Simulation summary

Crystal & Theory & Remark & Result \\
\hline
TiAl (101) coating on rhombohedral trifluoride-structured AlF$_{3}$ (10$\bar{1}$0) & r2SCAN+rVV10 & this method failed a lab check: a work of adhesion's change between two substrates & work of separation 1.11 J m-2; interfacial work of adhesion (bounded above by 2γ of the metal) 1.11 J m-2; wetting angle θ 117 ° \\
Pnma YScO3(001) on P42/mnm SnO2(100) & r2SCAN+rVV10 with HSE06 band edges & - & valence band lineup (YScO$_{3}$ measured from SnO$_{2}$) -0.17 eV; conduction band lineup (YScO$_{3}$ measured from SnO$_{2}$) 3.28 eV \\
largely disordered Pb on amorphous Al2O3 with 4.5 O/nm² between them & r²SCAN & a learned potential made the glass; this method failed its lab check & Φ$_{m}$,eff 4.897 eV \\
TiN(001) on B-ended ReB2(0001) (rhenium diboride structure) & r2SCAN+rVV10 & - & work of separation 1.78 J m-2; interfacial work of adhesion (bounded above by 2γ of the metal) 1.78 J m-2; wetting angle θ 90 °; interfacial distance 2.28 Å \\